{"formula": "Bi₄Pt₃La₃", "sg": "I-43d", "xc": "r2SCAN+rVV10", "ε_2 at 0.5 eV excluding the intraband (Drude) term": 78, "ε_2 at 0.75 eV excluding the intraband (Drude) term": 38, "ε_2 at 1 eV excluding the intraband (Drude) term": 11, "ε_2 at 1.25 eV excluding the intraband (Drude) term": 11, "ε_2 at 1.5 eV excluding the intraband (Drude) term": 8.5, "ε_2 at 2 eV excluding the intraband (Drude) term": 24}
{"formula": "Sn₂Au₂PtGe₂", "sg": "C2/m", "xc": "r2SCAN", "ε_2 at 3 eV excluding the intraband (Drude) term": 14, "ε_2 at 5 eV excluding the intraband (Drude) term": 5.8}
{"formula": "Ir₄NdB₄", "sg": "P4₂/n", "xc": "r2SCAN", "ε_2 at 0.5 eV excluding the intraband (Drude) term": 46, "ε_2 at 0.75 eV excluding the intraband (Drude) term": 31, "ε_2 at 1 eV excluding the intraband (Drude) term": 18, "ε_2 at 1.25 eV excluding the intraband (Drude) term": 20, "ε_2 at 1.5 eV excluding the intraband (Drude) term": 18, "ε_2 at 2 eV excluding the intraband (Drude) term": 19}
{"formula": "ZnAu₆Ge", "sg": "I4/mmm", "xc": "r2SCAN", "ε_2 at 3 eV excluding the intraband (Drude) term": 12, "ε_2 at 5 eV excluding the intraband (Drude) term": 5.4}
{"formula": "InCuPoSe", "sg": "I2₁2₁2₁", "xc": "r2SCAN+rVV10", "ε_2 at 3 eV excluding the intraband (Drude) term": 7.2, "ε_2 at 5 eV excluding the intraband (Drude) term": 9.9}
{"formula": "V₃NbC₂P₂", "sg": "P3m1", "xc": "r2SCAN", "ε_2 at 0.5 eV excluding the intraband (Drude) term": 50, "ε_2 at 0.75 eV excluding the intraband (Drude) term": 38, "ε_2 at 1 eV excluding the intraband (Drude) term": 43, "ε_2 at 1.25 eV excluding the intraband (Drude) term": 34, "ε_2 at 1.5 eV excluding the intraband (Drude) term": 28, "ε_2 at 2 eV excluding the intraband (Drude) term": 19}
{"formula": "Y3Pd2", "sg": "P4/mbm", "xc": "r2SCAN", "ε_2 at 3 eV excluding the intraband (Drude) term": 7.7, "ε_2 at 5 eV excluding the intraband (Drude) term": 6.3}
{"formula": "YTa6Sn6", "sg": "P6/mmm", "xc": "r2SCAN", "ε_2 at 0.5 eV excluding the intraband (Drude) term": 56, "ε_2 at 0.75 eV excluding the intraband (Drude) term": 52, "ε_2 at 1 eV excluding the intraband (Drude) term": 39, "ε_2 at 1.25 eV excluding the intraband (Drude) term": 31, "ε_2 at 1.5 eV excluding the intraband (Drude) term": 31, "ε_2 at 2 eV excluding the intraband (Drude) term": 19}
{"formula": "Ag2ZrIn", "sg": "P4mm", "xc": "r2SCAN", "ε_2 at 0.5 eV excluding the intraband (Drude) term": 47, "ε_2 at 0.75 eV excluding the intraband (Drude) term": 33, "ε_2 at 1 eV excluding the intraband (Drude) term": 23, "ε_2 at 1.25 eV excluding the intraband (Drude) term": 19, "ε_2 at 1.5 eV excluding the intraband (Drude) term": 19, "ε_2 at 2 eV excluding the intraband (Drude) term": 13}
{"formula": "FeB-type HfSi", "sg": "Pnma", "xc": "r2SCAN", "ε_2 at 3 eV excluding the intraband (Drude) term": 14, "ε_2 at 5 eV excluding the intraband (Drude) term": 13}
{"formula": "Sn₃ZnPd₄Ca₂", "sg": "P-4m2", "xc": "r2SCAN", "ε_2 at 0.5 eV excluding the intraband (Drude) term": 73, "ε_2 at 0.75 eV excluding the intraband (Drude) term": 46, "ε_2 at 1 eV excluding the intraband (Drude) term": 29, "ε_2 at 1.25 eV excluding the intraband (Drude) term": 20, "ε_2 at 1.5 eV excluding the intraband (Drude) term": 15, "ε_2 at 2 eV excluding the intraband (Drude) term": 7.8}
{"formula": "InCuCa", "sg": "Pnma", "xc": "r2SCAN", "ε_2 at 3 eV excluding the intraband (Drude) term": 8.0, "ε_2 at 5 eV excluding the intraband (Drude) term": 4.3}
{"formula": "Fe₃Nb₂Ge", "sg": "P6₃/mmc", "xc": "r2SCAN", "ε_2 at 3 eV excluding the intraband (Drude) term": 17, "ε_2 at 5 eV excluding the intraband (Drude) term": 10}
{"formula": "SnGa₂Y", "sg": "P4/mmm", "xc": "r2SCAN", "ε_2 at 0.5 eV excluding the intraband (Drude) term": 76, "ε_2 at 0.75 eV excluding the intraband (Drude) term": 48, "ε_2 at 1 eV excluding the intraband (Drude) term": 34, "ε_2 at 1.25 eV excluding the intraband (Drude) term": 34, "ε_2 at 1.5 eV excluding the intraband (Drude) term": 32, "ε_2 at 2 eV excluding the intraband (Drude) term": 28}
{"formula": "CrNb₂B₂", "sg": "P4/mbm", "xc": "r2SCAN", "ε_2 at 0.5 eV excluding the intraband (Drude) term": 55, "ε_2 at 0.75 eV excluding the intraband (Drude) term": 52, "ε_2 at 1 eV excluding the intraband (Drude) term": 48, "ε_2 at 1.25 eV excluding the intraband (Drude) term": 43, "ε_2 at 1.5 eV excluding the intraband (Drude) term": 32, "ε_2 at 2 eV excluding the intraband (Drude) term": 27}
{"formula": "Sn₂Ca₆ON", "sg": "Fm-3m", "xc": "r2SCAN", "ε_2 at 3 eV excluding the intraband (Drude) term": 6.8, "ε_2 at 5 eV excluding the intraband (Drude) term": 6.2}
{"formula": "Nb₃Ta₈", "sg": "C2/m", "xc": "r2SCAN", "ε_2 at 0.5 eV excluding the intraband (Drude) term": 34, "ε_2 at 0.75 eV excluding the intraband (Drude) term": 11, "ε_2 at 1 eV excluding the intraband (Drude) term": 8.1, "ε_2 at 1.25 eV excluding the intraband (Drude) term": 8.7, "ε_2 at 1.5 eV excluding the intraband (Drude) term": 8.5, "ε_2 at 2 eV excluding the intraband (Drude) term": 7.6}
{"formula": "FeRhPd2", "sg": "P4mm", "xc": "r2SCAN", "ε_2 at 0.5 eV excluding the intraband (Drude) term": 76, "ε_2 at 0.75 eV excluding the intraband (Drude) term": 68, "ε_2 at 1 eV excluding the intraband (Drude) term": 44, "ε_2 at 1.25 eV excluding the intraband (Drude) term": 35, "ε_2 at 1.5 eV excluding the intraband (Drude) term": 32, "ε_2 at 2 eV excluding the intraband (Drude) term": 24}
{"formula": "AuCu₆Ge", "sg": "P-6m2", "xc": "r2SCAN", "ε_2 at 3 eV excluding the intraband (Drude) term": 9.0, "ε_2 at 5 eV excluding the intraband (Drude) term": 6.2}
{"formula": "InZn₂Pt₄Hf", "sg": "P4/mmm", "xc": "r2SCAN", "ε_2 at 3 eV excluding the intraband (Drude) term": 14, "ε_2 at 5 eV excluding the intraband (Drude) term": 8.2}
{"formula": "Sr2Zn3Al2", "sg": "C2/m", "xc": "r2SCAN", "ε_2 at 0.5 eV excluding the intraband (Drude) term": 57, "ε_2 at 0.75 eV excluding the intraband (Drude) term": 49, "ε_2 at 1 eV excluding the intraband (Drude) term": 34, "ε_2 at 1.25 eV excluding the intraband (Drude) term": 26, "ε_2 at 1.5 eV excluding the intraband (Drude) term": 24, "ε_2 at 2 eV excluding the intraband (Drude) term": 22}
{"formula": "AuMg₄", "sg": "I4/m", "xc": "r2SCAN", "ε_2 at 0.5 eV excluding the intraband (Drude) term": 83, "ε_2 at 0.75 eV excluding the intraband (Drude) term": 101, "ε_2 at 1 eV excluding the intraband (Drude) term": 56, "ε_2 at 1.25 eV excluding the intraband (Drude) term": 38, "ε_2 at 1.5 eV excluding the intraband (Drude) term": 30, "ε_2 at 2 eV excluding the intraband (Drude) term": 18}
{"formula": "PdNi₃Ti₄", "sg": "R-3m", "xc": "r2SCAN", "ε_2 at 3 eV excluding the intraband (Drude) term": 20, "ε_2 at 5 eV excluding the intraband (Drude) term": 9.7}
{"formula": "Zn₈Ag₃Sc", "sg": "P3m1", "xc": "r2SCAN", "ε_2 at 0.5 eV excluding the intraband (Drude) term": 113, "ε_2 at 0.75 eV excluding the intraband (Drude) term": 51, "ε_2 at 1 eV excluding the intraband (Drude) term": 60, "ε_2 at 1.25 eV excluding the intraband (Drude) term": 39, "ε_2 at 1.5 eV excluding the intraband (Drude) term": 34, "ε_2 at 2 eV excluding the intraband (Drude) term": 23}